Calculated properties

Ti4PAsBiSb (space group P2/m), -3% biaxial strain in the (001) plane by r²SCAN → lowest q = 0 optical phonon frequency ν_opt (minus sign if imaginary) 72.62 cm-1
orthorhombic Ga₃SbN₂ (space group Cmc2₁) by PBEsol → lowest q = 0 optical phonon frequency ν_opt (minus sign if imaginary) 78.24 cm-1
orthorhombic Rb₂Li₄PSb (space group Pmm2), using the Cs₂Li₄PSb cell parameters by PBEsol → lowest q = 0 optical phonon frequency ν_opt (minus sign if imaginary) 33.43 cm-1
Ga3N2P (space group P31m) by r²SCAN → lowest q = 0 optical phonon frequency ν_opt (minus sign if imaginary) 110.8 cm-1, κl,avg (300 K) 38.60 W/m-K, κL (⊥ c, 300 K) 35.70 W/m-K, c-axis lattice thermal conductivity at 300 K 44.39 W/m-K, isotropic average of the lattice thermal conductivity tensor at 300 K in the absence of isotopic disorder 39.86 W/m-K
Mg2BN2Br (space group C2/c), at 4 GPa by PBEsol → lowest q = 0 optical phonon frequency ν_opt (minus sign if imaginary) 63.38 cm-1, ε∞ (isotropic average) 3.934, static refractive index n(0) averaged over directions 1.983
cubic PtLiAgSb (space group F4̄3m) by r²SCAN → lowest q = 0 optical phonon frequency ν_opt (minus sign if imaginary) 94.47 cm-1
rhombohedral HgZnSSe (space group R3m), under biaxial strain of -0.5% in the (0001) plane by r²SCAN → lowest q = 0 optical phonon frequency ν_opt (minus sign if imaginary) 18.44 cm-1
cubic Mg₃Er (space group Fm3̄m) by HSE06 (remark: doubtful) → lowest q = 0 optical phonon frequency ν_opt (minus sign if imaginary) 159.3 cm-1
cubic Ir₃Co (space group Pm3̄m) by r²SCAN (remark: doubtful: a missing or small moment may come from starting with too little spin, or none) → lowest q = 0 optical phonon frequency ν_opt (minus sign if imaginary) 113.4 cm-1, electron-phonon interaction constant lambda 0.557, electron mean free path at 300 K 4.658 nm
monoclinic Cu₂MgIn₂Se₅ (space group Cm) by MACE-MPA-0+D3(BJ) (machine-learned potential) → lowest q = 0 optical phonon frequency ν_opt (minus sign if imaginary) 34.59 cm-1
trigonal CrTiSi₃C₅ (space group P3m1), under biaxial strain of -1% in the (0001) plane by CHGNet 0.3.0 (machine-learned potential) → lowest q = 0 optical phonon frequency ν_opt (minus sign if imaginary) 77.11 cm-1
hexagonal RbY₂TlSe₄ (space group P6̄m2) by PET-OMat-S (machine-learned potential) → lowest q = 0 optical phonon frequency ν_opt (minus sign if imaginary) 33.55 cm-1, κl,avg (300 K) 1.238 W/m-K, κL (⊥ c, 300 K) 1.609 W/m-K, c-axis lattice thermal conductivity at 300 K 0.495 W/m-K, isotropic average of the lattice thermal conductivity tensor at 300 K in the absence of isotopic disorder 1.246 W/m-K
trigonal InGaAlP₃ (space group P3m1) by PET-OMAD-S (machine-learned potential) → lowest q = 0 optical phonon frequency ν_opt (minus sign if imaginary) 52.51 cm-1, κl,avg (300 K) 31.04 W/m-K, κL (⊥ c, 300 K) 35.70 W/m-K, c-axis lattice thermal conductivity at 300 K 21.72 W/m-K, isotropic average of the lattice thermal conductivity tensor at 300 K in the absence of isotopic disorder 31.50 W/m-K
tetragonal Sc₄PdAg₃ (space group P4/mmm) by MACE-MPA-0 (machine-learned potential) → lowest q = 0 optical phonon frequency ν_opt (minus sign if imaginary) 53.86 cm-1
PtCoO₂ delafossite by HISS → lowest q = 0 optical phonon frequency ν_opt (minus sign if imaginary) 174.8 cm-1
trigonal Cd₄Mg₂STe₅ (space group P3m1) by PET-OMat-S+D3(BJ) (machine-learned potential) → lowest q = 0 optical phonon frequency ν_opt (minus sign if imaginary) 16.87 cm-1
Mg2HfPt3 (space group P4/mmm) by HSE06 → lowest q = 0 optical phonon frequency ν_opt (minus sign if imaginary) 73.89 cm-1
rhombohedral thorium nitride fluoride (space group R3̄m), +2.25% biaxial strain in (0001), no Poisson relaxation by PBEsol → lowest q = 0 optical phonon frequency ν_opt (minus sign if imaginary) 94.85 cm-1
tetragonal La₂BiSb (space group P4/mmm) by LDA → lowest q = 0 optical phonon frequency ν_opt (minus sign if imaginary) 55.99 cm-1
monoclinic Sn₂Ge₂S₃Se (space group Cm) by SevenNet-l3i5 (machine-learned potential) (remark: doubtful: it relaxed to a cell whose proportions differ from the given one's by over 8%) → lowest q = 0 optical phonon frequency ν_opt (minus sign if imaginary) 51.97 cm-1
trigonal Ga₂Al₂N₃As (space group P3m1), at 10 GPa by HSE06 → lowest q = 0 optical phonon frequency ν_opt (minus sign if imaginary) 35.17 cm-1
monoclinic Li₄AgAu₃Se₄ (space group C2/m), using the Li₄AgAu₃S₄ cell parameters by r²SCAN → lowest q = 0 optical phonon frequency ν_opt (minus sign if imaginary) -28.20 cm-1
trigonal Nb₂CuCS₂ (space group P3m1) by PET-OMat-S (machine-learned potential) → lowest q = 0 optical phonon frequency ν_opt (minus sign if imaginary) 83.02 cm-1
trigonal ZrTa₃Al₂C₂ (space group P3m1) by PBEsol → lowest q = 0 optical phonon frequency ν_opt (minus sign if imaginary) 65.08 cm-1, basal-plane resistivity due to electron-phonon scattering at 300 K 16.30 μΩ cm, ρc (phonon-limited, 300 K) 62.28 μΩ cm, electron-phonon interaction constant lambda 0.299, electron mean free path at 300 K 8.228 nm